DFT results

| formula | space group | theory | energy of mixing from InSe and GaSe in the I4/mcm structure [meV/atom] |
|---|---|---|---|
| In3GaSe4 | I422 | GGA-PBEsol | 37.45 |